With one-shot HSE06 on r2SCAN+rVV10 orbitals and geometries, we obtain for a Pbcn HfO2 (111) slab in vacuum (5 cation layers) (hkl in the 4.9 × 5.7 × 5.2 Å cell setting, 2 H2O/48 Å² adsorbed on each face) (remark: this method missed its lab check; sensitive to the arrangement of H; the k-mesh can miss a band edge) an IP (bulk VBM, average of both sides) of 8.50 eV. With one-shot HSE06 on r2SCAN+rVV10 orbitals and geometries, we obtain for a substrate-free ZrO2 film 6 cation layers thick, cut parallel to the (010) plane of the antipolar Pbca crystal (ε∥ = +3% (biaxial), both faces clean, (hkl) in the 10.1 × 5.3 × 5.1 Å setting) (remark: not checked against measurements; it may have no barrier to the lower form; only metastable; the k-mesh can miss a band edge) an ionisation energy (mean of both faces) of 8.92 eV, a mean of the top- and bottom-surface EAs of 3.55 eV and a computed E_gap (counting any surface states) of 5.37 eV. With HSE06 on r2SCAN+rVV10 geometries, we obtain for an isolated slab with 8 metal-atom layers built from bulk P42/nmc Hf0.5Zr0.5O2 in the (112) orientation (hkl relative to a 3.6 Å × 3.6 Å × 5.2 Å cell, alternating Hf and Zr cation planes, each surface covered with 1 HF per 37 Å² cell) (remark: not checked against measurements; it may have no barrier to the lower form; sensitive to the arrangement of H; only metastable; the k-mesh can miss a band edge) an ionization energy of the surface with the higher vacuum level of 9.14 eV, an ionisation potential referenced to the lower of the two faces' vacuum levels of 9.02 eV, an EA (higher-vacuum-level surface) of 3.52 eV, an electron affinity Eea of the termination with the lower vacuum energy of 3.40 eV and a computed E_gap (counting any surface states) of 5.62 eV. Calculations on a slab model of the monoclinic HfO2 (-111) surface (P21/c, free-standing, 6 cation layers) (bare, doped with 1 Y for Hf and 1 interstitial H per 44 Å² cell, dopants in the second cation layer) with one-shot HSE06 on r2SCAN+rVV10 orbitals and geometries (remark: not checked against measurements; the k-mesh can miss a band edge) yield an ionization energy (IE) on the side nearer the dopant atoms of 7.51 eV, a far-side ionization potential (IP) of 7.45 eV, a depth of the conduction band minimum below the vacuum level of the face near the dopants of 2.19 eV, an electron affinity of the far surface of 2.13 eV and a computed E_gap (counting any surface states) of 5.31 eV. Calculations on free-standing wz-ZnO(11-20) (bulk space group P6_3mc, thickness of 10 cation layers) (under +2% biaxial strain, clean surfaces) with one-shot HSE06 on r2SCAN+rVV10 orbitals and geometries (remark: not checked against measurements; the k-mesh can miss a band edge) yield an ionisation energy (mean of both faces) of 7.31 eV, a mean of the top- and bottom-surface EAs of 4.61 eV and a computed E_gap (counting any surface states) of 2.71 eV. With r2SCAN+rVV10, we obtain for a substrate-free ultrathin film of anatase-type TiO2 (parent space group I41/amd, (101) orientation, 6 cation layers) (clean slab) (remark: not checked against measurements; the k-mesh can miss a band edge) an ionisation energy (mean of both faces) of 7.70 eV, a mean of the top- and bottom-surface EAs of 5.09 eV and a computed E_gap (counting any surface states) of 2.60 eV. With one-shot HSE06 on r2SCAN+rVV10 orbitals and geometries, we obtain for a free-standing (110) film of 12 cation layers cut from rock salt (Fm-3m) GaN (bare) (remark: not checked against measurements; it may have no barrier to the lower form; only metastable; the k-mesh can miss a band edge) an ionisation energy (mean of both faces) of 6.07 eV, a mean of the top- and bottom-surface EAs of 3.82 eV and a computed E_gap (counting any surface states) of 2.24 eV. Calculations on a freestanding (010)-oriented film of θ-phase Al2O3 (C2/m, 7 cation layers thick) (Miller indices referred to a 11.8 × 2.9 × 5.6 Å cell, clean surface) with one-shot HSE06 on r2SCAN+rVV10 orbitals and geometries (remark: this method missed its lab check; it may have no barrier to the lower form; only metastable; the k-mesh can miss a band edge) yield an IP (bulk VBM, average of both sides) of 9.06 eV.